First-principles data

Task: estimate the DD-RSH-CAM result for substitutional Li on the Si site (LiSi) in 4H-SiC (space group P63mc) (on the 2a site with 4 C neighbours at a mean 1.88 Å) (remark: a charge may not be stable).
Answer: trap level E_t − E_v (−2/−3) 2.23 eV and trap depth E_c − E_t (−2/−3) 1.11 eV